Simulation summary

ZrTiInN in P-3m1; DFT-HSE06; volume: 15.8 Å^3/atom